Calculated properties

Mg2PN3 (Cmc2_1), Se_{P} defect, 1 in every 6 substituted by r2SCAN+rVV10 -> net spin magnetic moment per cell 1 μB, maximum site-projected spin moment 0.353 μB
RuGeSi (P4/nmm) by DFT (PBEsol) -> formation enthalpy -0.35 eV per atom
HgCoC4N4Se4 (P1), S_{N} defect, 1 in every 8 substituted by DD-r2SCANH -> calculated largest gap near E_F 2.120 eV, calculated energy gap between occupied and unoccupied states 2.120 eV, net spin magnetic moment per cell 5 μB, maximum site-projected spin moment 2.581 μB
Sr2CoTaO6 (Fm-3m), Ir_{Co} defect, 1 in every 4 substituted by AM05+U (remark: doubtful: the moment doesn't fit the electron count, so bands are partly filled on this k-mesh) -> net spin magnetic moment per cell 11.31 μB, maximum site-projected spin moment 3.000 μB
HfAgZn (P-62m), (10-10) surface, 13.4 Å film by hybrid DFT (HSE06) -> work function Φ 4.14 eV
Y6Pd4MgGa (I4/mmm) by SevenNet-l3i5 (machine-learned potential) -> formation enthalpy -0.71 eV per atom
InSb3Se6(010) slab (P2_1/m), 6.1 Å thick film by DFT (r2SCAN) -> CBM depth below vacuum 4.44 eV
Mg2RhAu (P4/mmm), (110) surface, 6.9 Å film by DFT (PBEsol) -> density of states within about 0.2 eV of the Fermi energy 0.437 states/eV per atom